First-principles data

Within r2SCAN+rVV10, the reaction AlMe* → Al* + Me* (further dissociation; following AlMe3 → AlMe2* + Me* and then AlMe2* → AlMe* + Me*; the grafted Al is bonded to three Cu of the surface) on clean Cu(111) (surface cell area 0.88 nm²) (remark: not checked against measurements) is found to have an activation barrier of 1.61 eV and a reverse barrier of 0.22 eV.
Within LDA on r2SCAN+rVV10 geometries, an unsupported 6-cation-layer Hf₀.₅Zr₀.₅O₂ (1̄11) slab cleaved from the monoclinic P21/c phase (Hf and Zr in alternate planes, with 2 H2O taken up on each face, doped with 2 Gd for Hf and 1 O vacancy per 44 Å² cell, dopants in the outermost cation layer at the face with the higher vacuum level before doping) (remark: the same calculation in r2SCAN+rVV10 missed its lab check) is found to have a segregation energy from the film's middle (negative if favorable) of -0.884 eV per Gd.
Within r2SCAN molecular dynamics, one impact of a neutral 35 eV Ar atom on pristine (100)-oriented Si₀.₅Ge₀.₅ surface with p(2×2)-ordered asymmetric dimers (at normal incidence, aim 0.1 Å from the highest Si, passing 0.10 Å from Si at depth 0.9 Å and 1.97 Å from Ge at depth 3.1 Å, slab at T = 0 K, depths relative to the highest host atom (positive below, negative above)) (remark: one trajectory, not a mean) is found to have a gain in potential energy (at 1 fs) of -0.02 eV, a gain in potential energy (at 6 fs) of 0.08 eV, a gain in potential energy (at 11 fs) of 0.63 eV, a gain in potential energy (at 16.1 fs) of 2.82 eV, a gain in potential energy (at 21.7 fs) of 14.19 eV and a gain in potential energy (at 23 fs) of 16.82 eV.
A Zn atom (bonded to 3 O and 1 H; to 4 O without the defect; 1.72 Å from the defect) at an O vacancy holding one H (charge +1; as H on metal; the missing O was bonded to 1 Ga and 3 Zn; nearest metals Ga at 1.7 Å, Zn at 2.0 Å, Zn at 2.3 Å, Zn at 2.4 Å and Zn at 3.4 Å) in amorphous Ga-Zn oxide (Ga:Zn = 1:5) was studied in HSE06 on r2SCAN geometries (remark: such values missed their lab check; a learned potential made the glass), where its quadrupole coupling C_Q of ⁶⁷Zn equals -18.1 MHz.
F on O's site next to Zn on Sn's site in rutile SnO2 (space group P42/mnm) (in its lowest form at each charge) was studied in DFT (r2SCAN) (remark: not checked against measurements), where its relaxation volume (charge -1, Fermi level at the valence band top) equals 1.4 Å³, its relaxation volume (charge -1, Fermi level at the conduction band bottom) equals -7.2 Å³, its slope of the formation energy with tensile biaxial strain in the (001) plane (charge -1, Fermi level at the valence band top) equals -37 meV/% and its slope of the formation energy with tensile strain under uniaxial stress along [100] (charge -1, Fermi level at the valence band top) equals -7 meV/%.
V_O+H near the a-Al₂O₃/ZnO(112̄0) interface (ZnO side of interface 1, d = 0.5 Å) was studied in hybrid DFT (HSE06) (remark: one site in one model; not checked against measurements), where its binding energy (positive if bound) relative to a free H atom (charge +1 before and after) equals 3.51 eV and its binding energy (positive if bound) relative to a free H atom (Fermi level at the CBM of ZnO) equals 2.91 eV.
Within PBE0-D3(BJ)/SMD//B3LYP-D4, hydrolytic cleavage of the titanium–oxygen bond of the TiO₂ model compound Ti(OH)₃-OTi(OH)₃ by H2O in an aqueous medium (neat H₂O, hydrolytic route, 3 added explicit H₂O) (remark: this method missed its lab check; the metal has fewer neighbors than in many solids, so may react far more easily than its film; the metal may hold too few waters; ωB97M-V's barriers on metals are below measured ones; forms with a further bridge, which can be much lower, were left out) is found to have a log10 of the Eyring rate per bond in s⁻¹ (25 °C, in pure water) of 4.1.
Within PBEsol ΔSCF on r2SCAN geometries, a pair made of Sr replacing Hf and Ta replacing Hf (Sr_Hf–Ta_Hf) in m-hafnia (charge -1, atom: Sr with 7 O at 2.28 to 2.46 Å, part of the defect) (remark: such values missed their lab check, which had only other elements) is found to have a core-level Sr 3d binding-energy shift (relative to Sr on Hf's site at charge -2) of 0.31 eV.
Within ωB97X-D3(BJ), the transition state of the gas-phase addition MoO2(acac)2 + NH3 → Mo(NH2O)(acac)2(OH) (triplet path; acac: acetylacetonate) is found to have a H-N distance (breaking bond) of 1.04 Å, a H-N Mayer bond order (breaking bond) of 0.90, a H-O distance (forming bond) of 1.71 Å, a H-O Mayer bond order (forming bond) of 0.12, a N-O distance (forming bond) of 1.67 Å and a N-O Mayer bond order (forming bond) of 0.62.
a Si dangling bond (backed by two O and one Si) with added OH near the interface of SiO2 on Si(001) (model 2) (depth in a-SiO₂ = 0.9 Å, relative to interface 1) was studied in HISS (remark: one site in one model; the defect moves or rebonds away from this site; the site was built around H, so may be tight; a lower structure may be missing; not checked against measurements), where its passivation reaction energy (negative if exothermic) exchanging atoms with O2 molecules and H2 molecules (Fermi level at mid-gap of Si) equals -3.99 eV and its passivation reaction energy (negative if exothermic) from H2O, releasing 1/2 H2 (Fermi level at mid-gap of Si) equals -1.23 eV.
K diffusion via vacancies in niobium diboride (space group #191) (on the Nb sublattice, in a pair with one Nb vacancy) was studied in DFT (r2SCAN), where its Bader charge of K (in the lowest state) equals 0.48 e, its magnetic moment of K (in the lowest state) equals 0 μB, its relaxation volume (in the lowest state) equals 2.2 Å³, its shortest K-B distance (in the lowest state) equals 2.50 Å and its shortest K-Nb distance (in the lowest state) equals 3.12 Å.
An O atom (bonded to 4 In; 2.99 Å from the defect) at an O vacancy with one H 3.5 Å away (charge -1; as H on metal; the missing O was bonded to 2 In and 1 Ga; the metals nearest to the vacant site are In at 1.7 Å, In at 1.8 Å, In at 2.1 Å, In at 3.0 Å and In at 3.6 Å) in amorphous In-Ga-Zn oxide (In:Ga:Zn = 4:1:1) was studied in DFT (r2SCAN) (remark: such values missed their lab check; a learned potential made the glass; it may ionize in a larger cell; metals trap two of the electrons, and in HSE06 such forms are almost never as stable as charge +1), where its quadrupole coupling C_Q of ¹⁷O equals 2.11 MHz and its field-gradient asymmetry η equals 0.76.
Within r2SCAN molecular dynamics, the recoil ejection of OSiCl3 from the surface of (0001) face of α-quartz SiO₂, 9.7 geminal silanols per nm², modified by replacing OH with Cl (9.7 per nm²) (OSiCl₃ with 1 O-Si bond to the surface given 21.11 eV of translational energy straight out along the normal, its O starting 2.95 Å under the highest atom, single run in a 1.44 nm² cell at 0 K) is found to have a rise of the OSiCl3 (at 100.59 fs) of 3.51 Å, a rise of the OSiCl3 (at 122.88 fs) of 4.01 Å and a rise of the OSiCl3 (at 145.61 fs) of 4.51 Å.
Within RPBE//rev-vdW-DF2, the reaction Ti(N(CH3)2)2(NH3)Cl2* → Ti(N(CH3)2)2(NH2)Cl2* + H* on N/Ti-terminated TiN(100) is found to have an activation barrier from the adsorbed reactant of 1.42 eV.
Within binary-encounter-Bethe (BEB) theory on Hartree-Fock orbitals with an ωB97M-V threshold, gaseous B(iPr)3 (name: triisopropylborane) (remark: not checked against measurements) is found to have a total electron-impact ionization cross section at 70 eV of 26.4 Å², a total electron-impact ionization cross section at 100 eV of 25.7 Å², a total electron-impact ionization cross section at 200 eV of 20.2 Å², a total electron-impact ionization cross section at 500 eV of 11.8 Å² and a total electron-impact ionization cross section at 1000 eV of 7.12 Å².
Y on La's site next to Zr on La's site in hexagonal La2O3 (space group P-3m1) (charge +1, on the O site with 4 La at 2.37 to 2.45 Å, atom: Y with 7 O at 2.27 to 2.67 Å, part of the defect) was studied in DFT (r2SCAN), where its Bader charge of Y (ground state) equals 2.20 e.
Within HSE06-D3(BJ)//r2SCAN+rVV10, the reaction Ga* + 3 F* + 3 Sn(acac)2(g) → Ga vacancy + Ga(acac)3(g) + 3 SnF(acac)(g) at a top Ga atom (originally bonded to 6 F) on GaF₃(011̄2) surface at a six-coordinate site (surface unit cell of 2.01 nm²) (remark: r2SCAN+rVV10 missed its lab check on which materials etch) is found to have an overall reaction energy per atom removed of 2.26 eV.
An O atom (bonded to 1 In and 3 Zn; 3.26 Å from the defect) at an O vacancy holding two H (charge +2; as one H on metal and a hydroxyl; the missing O was bonded to 4 Zn; nearest metals Zn at 1.9 Å, Zn at 2.0 Å, Zn at 2.2 Å, Zn at 2.4 Å and Zn at 2.7 Å) in a-InZnO (In:Zn = 1:5) was studied in DFT (r2SCAN) (remark: such values missed their lab check; a learned potential made the glass), where its quadrupole coupling C_Q of ¹⁷O equals 2.23 MHz and its field-gradient asymmetry η equals 0.76.
Within RPBE on rescaled r2SCAN geometries, a freestanding 1.89-nm-thick (001)-oriented thin film of diplatinum silicide (space group #139) (13 atomic planes, top and bottom surfaces terminated by silicon) (remark: this method missed its lab check on elements' work functions) is found to have a work function of 4.81 eV.
Within BEEF-vdW on rev-vdW-DF2 geometries, an ordered monolayer of the amine C8H19N (R-NH2 → RNH2*, R = octyl) on bare RuO2(110) (5.1 molecules per nm², 2 per cell) (remark: this kind of calculation missed its lab check; r2SCAN+rVV10's magnetism here may be an artefact; such changes were mostly too negative; without spin, though the layer may be magnetic) is found to have a change in work function on coating of -2.76 eV.
Within r2SCAN on r2SCAN+rVV10 geometries, an N atom (bonded to 2 C and Hf, and to Al of the surface; one of 2 alike) of adsorbed HfCp(NMe2)3 (with a ligand detached from its metal) on bare AlN(10-10) (coverage 0.59 per nm²) (remark: partly dissociated, with a bond stretched by over 18%; at best metastable, as a reacted form is lower) is found to have a Bader charge of N (ground state) of -1.46 e, a Bader charge of N (with the core hole, counting its charge) of -1.29 e, an adsorbate's gain of Bader electrons with the core hole (which overstates the charge transfer) of 0.20 and a range of the initial-state N 1s shifts over the like atoms (highest less lowest) of 0.25 eV.
Within RPBE on r2SCAN geometries, Li diffusion via vacancies in AlSc (space group #221) (on the Al sublattice, in a pair with one Al vacancy) (remark: the same calculation in r2SCAN missed its lab check; the whole cell distorts, so it may depend on the cell's size; an upper bound) is found to have an activation energy of diffusion at a fixed vacancy concentration of 2.61 eV.
Au migration by the vacancy mechanism in ZrC (space group Fm-3m) (on C's site, paired with a vacancy of C) was studied in RPBE on r2SCAN geometries (remark: not checked against measurements), where its solute-vacancy binding energy (positive if they attract) equals 0.14 eV.
Substitutional Ge on the Nb site at the 1/2⟨111⟩ edge dislocation in niobium (space group #229) (dislocation with b = 1/2⟨111⟩ lying along ⟨112⟩ in the (110) slip plane, defect–image distance 8.0 Å along the line) was studied in DFT-PBEsol (remark: the same calculation in r2SCAN missed its lab check in other metals), where its binding energy to the dislocation (positive if they attract) equals 0.56 eV.